Computed values

Y₂Fe₂Co₁₅ in R3̄m / r²SCAN / elastic shear modulus: 66 GPa / modulus of elasticity: 174 GPa